With HSE06 on r2SCAN geometries, we obtain for an In atom (bonded to 5 O; 3.89 Å from the defect) at an O vacancy holding one H (charge -1; as H on metal; the missing O was bonded to 3 In and 1 Zn; nearest metals In at 1.7 Å, In at 2.0 Å, In at 2.3 Å, In at 3.5 Å and In at 3.9 Å) in amorphous In-Ga-Zn oxide (In:Ga:Zn = 10:1:1) (remark: such values missed their lab check, which had only other elements; a learned potential made the glass; it may ionize in a larger cell; metals trap two of the electrons, and in HSE06 such forms are almost never as stable as charge +1; the sign means little, as η is near 1) a quadrupole coupling constant C_Q of ¹¹⁵In of 129 MHz. With LAK on r2SCAN geometries, we obtain for an In atom (bonded to 4 O and 1 H; to 5 O without the defect; 1.91 Å from the defect) at an O vacancy holding one H (charge -1; as H on metal; the missing O was bonded to 2 In and 1 Ga; nearest metals Ga at 1.7 Å, In at 1.9 Å, Ga at 3.3 Å, Zn at 3.6 Å and In at 3.7 Å) in amorphous InGaZnO4 of low density (4.75 g/cm³) (remark: such values missed their lab check, which had only other elements; a learned potential made the glass; it may ionize in a larger cell; metals trap two of the electrons, and in HSE06 such forms are almost never as stable as charge +1) a quadrupole coupling constant C_Q of ¹¹⁵In of -75 MHz. Calculations on an In atom (bonded to 5 O; 3.54 Å from the defect) at interstitial H (charge -1; as a hydroxyl; nearest metals Zn at 2.4 Å, Zn at 2.4 Å, Zn at 2.5 Å, In at 2.8 Å and In at 2.9 Å) in a-InGaZnO (In:Ga:Zn = 3:1:2) with LAK on r2SCAN geometries (remark: such values missed their lab check, which had only other elements; a learned potential made the glass; metals trap two of the electrons, and in HSE06 such forms are almost never as stable as charge +1) yield a quadrupole coupling constant C_Q of ¹¹⁵In of 396 MHz. Calculations on an In atom (bonded to 6 O; 3.26 Å from the defect) at interstitial H (charge -1; as H on metal; nearest metals In at 1.8 Å, In at 2.0 Å, In at 2.5 Å, In at 3.3 Å and In at 3.7 Å) in In₂O₃ (amorphous) with r2SCAN (remark: such values missed their lab check, which had only other elements; a learned potential made the glass; usually not the lowest form at this charge) yield a quadrupole coupling constant C_Q of ¹¹⁵In of -236 MHz and an EFG tensor asymmetry of 0.88. With LAK on r2SCAN geometries, we obtain for an In atom (bonded to 6 O; 3.89 Å from the defect) at an O vacancy (charge +2; the missing O was bonded to 1 Ga and 2 Zn; nearest metals Zn at 2.4 Å, Zn at 2.5 Å, Ga at 2.7 Å, In at 2.9 Å and Ga at 3.4 Å) in a-InGaZnO (In:Ga:Zn = 5:1:3) (remark: such values missed their lab check, which had only other elements; a learned potential made the glass; the sign means little, as η is near 1) a quadrupole coupling constant C_Q of ¹¹⁵In of -130 MHz. Calculations on an In atom (bonded to 6 O; 3.72 Å from the defect) at interstitial H (charge -1; as a hydroxyl; nearest metals In at 2.6 Å, Zn at 2.7 Å, In at 2.7 Å, In at 2.7 Å and Zn at 2.8 Å) in In-Zn-O in the amorphous phase (In:Zn at. ratio 2:1) with HSE06 on r2SCAN geometries (remark: such values missed their lab check, which had only other elements; a learned potential made the glass; it may ionize in a larger cell; metals trap two of the electrons, and in HSE06 such forms are almost never as stable as charge +1) yield a quadrupole coupling constant C_Q of ¹¹⁵In of 274 MHz. With r2SCAN with semicore states, we obtain for an In atom (bonded to 5 O at 2.08 to 2.22 Å) in In-Ga-O in the amorphous phase (In:Ga at. ratio 3:1) (undefected host, quenched structure no. 2) (remark: such values missed their lab check, which had only other elements; a learned potential made the glass) a quadrupole coupling constant C_Q of ¹¹⁵In of 169 MHz. Calculations on an In atom (neighbours O at 2.10, 2.18, 2.20, 2.24 and 2.27 Å; H at 1.87 Å; nearest metal In at 2.98 Å; 1.87 Å from the defect) at an O vacancy holding two H (charge 0; as two H on metals; the missing O was bonded to 3 In; nearest metals In at 1.9 Å, In at 2.2 Å, In at 2.3 Å, Zn at 2.9 Å and Zn at 3.2 Å) in a-InGaZnO (In:Ga:Zn = 4:2:3) with HSE06 on r2SCAN geometries (remark: such values missed their lab check, which had only other elements; a learned potential made the glass) yield a quadrupole coupling constant C_Q of ¹¹⁵In of 181 MHz and an EFG tensor asymmetry of 0.53. Calculations on an In atom (with a share of the trapped electrons; neighbours O at 2.10, 2.17, 2.19 and 2.23 Å; nearest metal In at 2.88 Å; 3.65 Å from the defect) at interstitial H (charge -1; as a hydroxyl; nearest metals Zn at 2.3 Å, Zn at 2.3 Å, Zn at 2.4 Å, Zn at 2.5 Å and Zn at 2.7 Å) in In-Zn-O in the amorphous phase (In:Zn at. ratio 1:3) with HSE06 on r2SCAN geometries (remark: such values missed their lab check, which had only other elements; a learned potential made the glass; it may ionize in a larger cell; metals trap two of the electrons, and in HSE06 such forms are almost never as stable as charge +1; includes a lasting rearrangement of the glass) yield a quadrupole coupling constant C_Q of ¹¹⁵In of 174 MHz and an EFG tensor asymmetry of 0.68. With LAK on r2SCAN geometries, we obtain for an In atom (bonded to 6 O; 3.63 Å from the defect) at interstitial H (charge -1; as H on metal; nearest metals In at 1.9 Å, In at 2.2 Å, In at 2.5 Å, In at 2.6 Å and Zn at 3.2 Å) in a-InGaZnO (In:Ga:Zn = 4:1:1) (remark: such values missed their lab check, which had only other elements; a learned potential made the glass; usually not the lowest form at this charge; includes a lasting rearrangement of the glass) a quadrupole coupling constant C_Q of ¹¹⁵In of 193 MHz. Calculations on an In atom (neighbours O at 2.09, 2.13, 2.18, 2.25 and 2.32 Å; nearest metal Zn at 3.34 Å; 2.73 Å from the defect) at an O vacancy (charge +2; the missing O was bonded to 4 In and 1 Zn; nearest metals Zn at 2.2 Å, In at 2.5 Å, In at 2.6 Å, In at 2.7 Å and In at 2.8 Å) in amorphous In-Zn oxide (In:Zn = 5:1) with LAK on r2SCAN geometries (remark: such values missed their lab check, which had only other elements; a learned potential made the glass; the sign means little, as η is near 1) yield a quadrupole coupling constant C_Q of ¹¹⁵In of 142 MHz and an EFG tensor asymmetry of 0.96. With r2SCAN with semicore states, we obtain for an In atom (bonded to 5 O at 2.00 to 2.24 Å) in a-InGaZnO (In:Ga:Zn = 1:3:2) (undefected host, quenched structure no. 2) (remark: such values missed their lab check, which had only other elements; a learned potential made the glass) a quadrupole coupling constant C_Q of ¹¹⁵In of -270 MHz. With r2SCAN, we obtain for an In atom (bonded to 5 O; to 6 O without the defect; 2.38 Å from the defect) at an O vacancy (charge +2; the missing O was bonded to 1 In and 2 Zn; nearest metals Zn at 2.2 Å, Zn at 2.3 Å, In at 2.4 Å, Zn at 3.1 Å and In at 3.1 Å) in a-InGaZnO (In:Ga:Zn = 2:1:3) (remark: such values missed their lab check, which had only other elements; a learned potential made the glass) a quadrupole coupling constant C_Q of ¹¹⁵In of -322 MHz and an EFG tensor asymmetry of 0.55. Calculations on an In atom (bonded to 6 O; 2.75 Å from the defect) at an O vacancy (charge 0; the missing O was bonded to 3 In and 1 Ga; nearest metals Ga at 1.7 Å, In at 2.0 Å, In at 2.5 Å, In at 2.7 Å and In at 3.2 Å) in In-Ga-O in the amorphous phase (In:Ga at. ratio 1:1) with LAK on r2SCAN geometries (remark: such values missed their lab check, which had only other elements; a learned potential made the glass; it may ionize in a larger cell) yield a quadrupole coupling constant C_Q of ¹¹⁵In of -192 MHz. With LAK on r2SCAN geometries, we obtain for an In atom (with a share of the trapped electrons; neighbours O at 2.13, 2.14, 2.17 and 2.52 Å; nearest metal Ga at 2.73 Å; 2.66 Å from the defect) at interstitial H (charge -1; as a hydroxyl; nearest metals Ga at 2.4 Å, Zn at 2.6 Å, In at 2.7 Å, In at 2.7 Å and Zn at 3.0 Å) in amorphous In-Ga-Zn oxide (In:Ga:Zn = 1:3:6) (remark: such values missed their lab check, which had only other elements; a learned potential made the glass; metals trap two of the electrons, and in HSE06 such forms are almost never as stable as charge +1) a quadrupole coupling constant C_Q of ¹¹⁵In of 331 MHz and an EFG tensor asymmetry of 0.38. With r2SCAN with semicore states, we obtain for an In atom (bonded to 6 O at 2.08 to 2.42 Å) in a-InGaZnO (In:Ga:Zn = 3:2:1) (undefected host, quenched structure no. 1) (remark: such values missed their lab check, which had only other elements; a learned potential made the glass) a quadrupole coupling constant C_Q of ¹¹⁵In of -174 MHz.